First-principles data

## hexagonal silicon carbide (SiC) (P63mc), slip by 1/3[1-100] on (0001), 6H polytype, glide-set plane, hole-doped to a carrier density of 2×10²⁰ cm⁻³
LDA on r2SCAN geometries results
remark: not checked against measurements
unstable stacking fault energy (relaxed only along the normal): 2899 mJ/m²
fault energy after the whole slip (relaxed only along the normal): 2.8 mJ/m²

## hexagonal silicon (Si) (P63/mmc), slip by 1/3[-12-10] on (10-10), interplanar spacing 2.21 Å at the slip plane
HSE06 on r2SCAN geometries results
remark: not checked against measurements
unstable stacking fault energy (relaxed only along the normal): 2000 mJ/m²

## hexagonal zinc oxide (ZnO) (P63mc), slip by 1/3[-12-10] on (10-10), interplanar spacing at the slip plane 1.85 Å, 2% biaxial tensile strain in the slip plane
LDA on r2SCAN geometries results
remark: not checked against measurements
unstable stacking fault energy (relaxed only along the normal): 1303 mJ/m²

## cubic cobalt disilicide (CoSi2) (Fm-3m), slip by 1/2[1-10] on (111), interplanar spacing at the slip plane 1.57 Å, 2% biaxial tensile strain in the slip plane
LDA on r2SCAN geometries results
remark: not checked against measurements
unstable stacking fault energy (also relaxed sideways): 1402 mJ/m²

## cubic aluminum nitride (AlN) (F-43m), slip by 1/2[1-10] on (110)
HSE06 on r2SCAN geometries results
remark: not checked against measurements
unstable stacking fault energy (relaxed only along the normal): 3471 mJ/m²

## hexagonal indium phosphide (InP) (P63mc), slip by 1/3[2-1-10] on (0001), slip between the widely spaced atomic planes (shuffle)
LDA on r2SCAN geometries results
remark: not checked against measurements
unstable stacking fault energy (relaxed only along the normal): 946 mJ/m²

## cubic gallium phosphide (GaP) (F-43m), slip by 1/6[11-2] on (111), glide set, p = 10×10²⁰ cm⁻³
LDA on r2SCAN geometries results
remark: not checked against measurements
unstable stacking fault energy (relaxed only along the normal): 1224 mJ/m²
fault energy after the whole slip (relaxed only along the normal): 38.6 mJ/m²

## cubic nickel monoaluminide (NiAl) (Pm-3m), slip by [001] on (110), ε_⊥ = +3% (tension positive), energies as enthalpies at the resulting constant normal stress
RPBE on r2SCAN geometries results
remark: not checked against measurements
unstable stacking fault energy (relaxed only along the normal): 824 mJ/m²

## cubic PdCu (Pm-3m), slip by 1/2[1-11] on (110)
r2SCAN meta-GGA results
remark: not checked against measurements
unstable stacking fault energy (relaxed only along the normal): 454 mJ/m²
fraction of the slip at the energy's maximum (relaxed only along the normal): 0.54
greatest restoring stress (relaxed only along the normal): 5.26 GPa
fault energy after the whole slip (relaxed only along the normal): 162 mJ/m²

## cubic ruthenium aluminide (RuAl) (Pm-3m), slip by 1/2[1-11] on (110), ε_∥ = +2% (biaxial, in-plane, tension positive)
RPBE on r2SCAN geometries results
remark: not checked against measurements
unstable stacking fault energy (also relaxed sideways): 878 mJ/m²

## InAs (F-43m), slip by 1/2[1-10] on (111), in the shuffle set, with 10×10²⁰ free holes per cm³
LDA on r2SCAN geometries results
remark: not checked against measurements
unstable stacking fault energy (also relaxed sideways): 666 mJ/m²

## cubic zinc sulfide (ZnS) (F-43m), slip by 1/2[1-10] on (111), shuffle set, 3% tensile strain normal to the slip plane, including work against the constant normal stress
HSE06 on r2SCAN geometries results
remark: not checked against measurements
unstable stacking fault energy (also relaxed sideways): 866 mJ/m²

## In (I4/mmm), slip by [100] on (011)
r2SCAN meta-GGA results
remark: not checked against measurements
unstable stacking fault energy (relaxed only along the normal): 72.2 mJ/m²
fraction of the slip at the energy's maximum (relaxed only along the normal): 0.5
greatest restoring stress (relaxed only along the normal): 0.68 GPa

## cubic zinc selenide (ZnSe) (F-43m), slip by 1/6[11-2] on (111), glide set, biaxially stretched by 2% parallel to the slip plane
LDA on r2SCAN geometries results
remark: not checked against measurements
unstable stacking fault energy (relaxed only along the normal): 747 mJ/m²
fault energy after the whole slip (relaxed only along the normal): 29.1 mJ/m²

## cubic zinc telluride (ZnTe) (F-43m), slip by 1/6[11-2] on (111), glide set, free-electron concentration of 10×10²⁰ cm⁻³
PBEsol on r2SCAN geometries results
remark: not checked against measurements
unstable stacking fault energy (relaxed only along the normal): 646 mJ/m²
fault energy after the whole slip (relaxed only along the normal): 24.8 mJ/m²

## GaN (P63mc), slip by 1/3[1-100] on (0001), in the glide set, under 3% compressive strain along the plane's normal, counting the work against that constant stress
HSE06 on r2SCAN geometries results
remark: not checked against measurements
unstable stacking fault energy (relaxed only along the normal): 2184 mJ/m²
fault energy after the whole slip (relaxed only along the normal): 91.6 mJ/m²

## WSi2 (I4/mmm), slip by [100] on (013), between atomic planes 2.00 Å apart
PBEsol on r2SCAN geometries results
remark: not checked against measurements
unstable stacking fault energy (relaxed only along the normal): 3149 mJ/m²

## cubic germanium (Ge) (Fd-3m), slip by 1/6[11-2] on (111), glide-set slip next to an existing ISF, twinning path
LDA on r2SCAN geometries results
remark: not checked against measurements
unstable stacking fault energy (relaxed only along the normal, relative to the perfect crystal): 1569 mJ/m²
fault energy after the whole slip (relaxed only along the normal, relative to the perfect crystal): 65.0 mJ/m²

## hexagonal hafnium (Hf) (P63/mmc), slip by 1/3[-12-10] on (10-10), 3% compressive strain normal to the plane, including the work done against the constant normal stress
LDA on r2SCAN geometries results
remark: not checked against measurements
unstable stacking fault energy (relaxed only along the normal): 426 mJ/m²

## V (Im-3m), slip by [001] on (110)
r2SCAN meta-GGA results
remark: not checked against measurements
unstable stacking fault energy (relaxed only along the normal): 1335 mJ/m²
fraction of the slip at the energy's maximum (relaxed only along the normal): 0.5
greatest restoring stress (relaxed only along the normal): 14.90 GPa

## cubic iron monoaluminide (FeAl) (Pm-3m), slip by 1/2[1-11] on (110)
LDA on r2SCAN geometries results
remark: not checked against measurements
unstable stacking fault energy (also relaxed sideways): 883 mJ/m²

## cubic hafnium carbide (HfC) (Fm-3m), slip by 1/2[110] on (001)
PBEsol on r2SCAN geometries results
remark: not checked against measurements
unstable stacking fault energy (relaxed only along the normal): 3215 mJ/m²

## cubic boron nitride (BN) (F-43m), slip by 1/2[1-10] on (111), slip between the widely spaced atomic planes (shuffle)
HSE06 on r2SCAN geometries results
remark: not checked against measurements
unstable stacking fault energy (also relaxed sideways): 7268 mJ/m²

## hexagonal cadmium sulfide (CdS) (P63mc), slip by 1/3[1-100] on (0001), glide set, 2% biaxial compressive strain in the slip plane
HSE06 on r2SCAN geometries results
remark: not checked against measurements
unstable stacking fault energy (relaxed only along the normal): 646 mJ/m²
fault energy after the whole slip (relaxed only along the normal): 11.0 mJ/m²

## hexagonal titanium diboride (TiB2) (P6/mmm), slip by 1/3[11-20] on (0001), interplanar spacing 1.61 Å at the slip plane
PBEsol on r2SCAN geometries results
remark: not checked against measurements
unstable stacking fault energy (also relaxed sideways): 3455 mJ/m²

## cubic carbon (C) (Fd-3m), slip by 1/6[11-2] on (111), glide set, free-electron concentration of 2×10²⁰ cm⁻³
r2SCAN meta-GGA results
remark: not checked against measurements
unstable stacking fault energy (relaxed only along the normal): 5674 mJ/m²
fraction of the slip at the energy's maximum (relaxed only along the normal): 0.5
greatest restoring stress (relaxed only along the normal): 135.11 GPa
fault energy after the whole slip (relaxed only along the normal): 305 mJ/m²

## cubic scandium trialuminide (Al3Sc) (Pm-3m), slip by 1/6[11-2] on (111), interplanar spacing at the slip plane 2.34 Å, 2% biaxial tensile strain in the slip plane
RPBE on r2SCAN geometries results
remark: not checked against measurements
unstable stacking fault energy (relaxed only along the normal): 505 mJ/m²
fault energy after the whole slip (relaxed only along the normal): 466 mJ/m²

## orthorhombic titanium disilicide (TiSi2) (Cmcm), slip by [100] on (001), interplanar spacing 1.78 Å at the slip plane, lattice parameters a < c < b
LDA on r2SCAN geometries results
remark: not checked against measurements
unstable stacking fault energy (also relaxed sideways): 1540 mJ/m²

## cubic AlIr (Pm-3m), slip by 1/2[1-11] on (110), ε_∥ = +2% (biaxial, in-plane, tension positive)
PBEsol on r2SCAN geometries results
remark: not checked against measurements; the energy rises all the way to the end
unstable stacking fault energy (relaxed only along the normal): 1540 mJ/m²

## Rh (Fm-3m), slip by 1/6[11-2] on (111), under 2% tensile biaxial strain in the plane
r2SCAN meta-GGA results
remark: not checked against measurements
unstable stacking fault energy (relaxed only along the normal): 482 mJ/m²
fraction of the slip at the energy's maximum (relaxed only along the normal): 0.55
greatest restoring stress (relaxed only along the normal): 8.83 GPa
fault energy after the whole slip (relaxed only along the normal): 210 mJ/m²

## cubic AuCu3 (Pm-3m), slip by 1/6[11-2] on (111), glide-plane interlayer distance 2.09 Å, compressed 3% perpendicular to the slip plane, enthalpy at that constant normal stress
PBEsol on r2SCAN geometries results
remark: not checked against measurements
unstable stacking fault energy (relaxed only along the normal): 262 mJ/m²
fault energy after the whole slip (relaxed only along the normal): 207 mJ/m²

## hexagonal tantalum disilicide (TaSi2) (P6222), slip by 1/3[2-1-10] on (01-10), interplanar spacing 0.66 Å at the slip plane
RPBE on r2SCAN geometries results
remark: not checked against measurements
unstable stacking fault energy (relaxed only along the normal): 2661 mJ/m²